DFT results

Calculations on AlInNa₂S₄ (I4̄) with DFT (PBEsol) yield a heat of formation of -1.05 eV/atom. Calculations on cesium hexafluoroaurate(V) (R3̄) with SOGGA11-X yield a computed energy band gap of 7.10 eV. With N12, we obtain for Cd₅Se₃Te₂ (R3m) (-0.75% uniaxial strain along [0001]) a strain energy E_s of 0.405 meV per atom and a uniaxial stress (+ tensile, − compressive) of -0.426 GPa. Calculations on Au₂BaInSn (I4̄m2) with DFT (r2SCAN) yield a unit-cell edge length a of 4.701 angstrom, a unit-cell edge length c of 11.90 angstrom, a crystallographic density D_x of 9.657 g/cm3 and an average nearest-neighbor distance ⟨d_NN⟩ of 2.976 angstrom. With hybrid DFT (HSE06), we obtain for Cu₂Nb (P6/mmm) (at 12 GPa) a mean atomic volume of 12.8 Å³ per atom. Calculations on As₂GaIn (R3m) with DFT (r2SCAN) yield a unit-cell edge length a of 4.163 angstrom, a unit-cell edge length c of 40.96 angstrom, a crystallographic density D_x of 5.419 g/cm3 and an average nearest-neighbor distance ⟨d_NN⟩ of 2.515 angstrom. With DFT (LDA), we obtain for Nb₃Pd (Pm3̄n) an electronic DOS in a window of about ±0.2 eV centered on the Fermi energy of 1.197 states/eV per atom. Calculations on Be₂SSe₄Zn₃ (R3m) (at 6 GPa) with hybrid DFT (HSE06) yield a mean atomic volume of 18.6 Å³ per atom. With DFT (r2SCAN), we obtain for Mg2Ta2IBr7 (Cm) an electronic DOS in a window of about ±0.4 eV centered on the Fermi energy of 0.407 states/eV per atom. With DFT (r2SCAN), we obtain for Al₂Si₄Ta₃ (C2) an electron-phonon mass enhancement parameter λ of 0.156 and an electron MFP at 300 K of 24.27 nm. With DFT (r2SCAN), we obtain for CrV (Pm3̄m) (remark: without LO-TO splitting) a highest optical phonon frequency at Γ of 323 1/cm. With DFT (r2SCAN), we obtain for Mo₈NbTaW₂ (P1̄) (+2.4% biaxial strain in the (100) plane) a mean atomic volume of 16.4 Å³ per atom. With DFT (LDA), we obtain for Be₄SeTe₃ (P4̄m2) a lowest optical phonon frequency at Γ (imaginary shown as negative) of 77.58 1/cm. With hybrid DFT (HSE06), we obtain for gadolinium(III) arsenate (I4₁/amd) a lowest optical phonon frequency at Γ (imaginary shown as negative) of 100.8 1/cm. Calculations on IrMo₂Ni (Pmmm) with SCAN yield an electronic DOS in a window of about ±0.2 eV centered on the Fermi energy of 0.652 states/eV per atom and an average electron speed at the Fermi level of 4.022 10⁵ m/s. With PET-MAD-S 1.6 (machine-learned potential), we obtain for InLuSe₂ (R3m) a mean atomic volume of 27.7 Å³ per atom. With DFT (r2SCAN), we obtain for A15 Nb3Ge (Pm-3n) (-1.5% uniaxial strain along [110]) a crystallographic density D_x of 8.578 g/cm3, an average nearest-neighbor distance ⟨d_NN⟩ of 2.619 angstrom, a longest center-to-vertex distance in the Ge coordination polyhedron of 2.882 angstrom and a strain averaged over the two transverse directions of 0.628 %. Experiment gives unstrained Nb3Ge (β-W type, Pm-3n) a density of 8.47 g/cm³ (X-ray density). With DFT (PBEsol), we obtain for MgLu2GeO6 (R3) (remark: without LO-TO splitting) a highest optical phonon frequency at Γ of 661 1/cm. Calculations on CdZn5S4Se2 (P3m1) with PET-OMat-S (machine-learned potential) yield an incompressibility of 61 GPa. With HSEsol, we obtain for CaO₂Tl₂ (R3̄m) a computed smallest direct gap of 2.302 eV. With TM, we obtain for Cs₃PS₃ (R3m) a heat of formation of -1.06 eV/atom. Calculations on CHf₃N₃Zr (Amm2) with DFT (r2SCAN) yield an electronic DOS in a window of about ±0.2 eV centered on the Fermi energy of 0.254 states/eV per atom. With MS-B86bl, we obtain for CaO₈SeZr₂ (Cmmm) a heat of formation of -2.23 eV/atom. With WC, we obtain for Cu₃Ni₃Sn₂ (Fmmm) (+3% biaxial strain in the (100) plane, other dimensions held) an electronic DOS in a window of about ±0.2 eV centered on the Fermi energy of 0.611 states/eV per atom.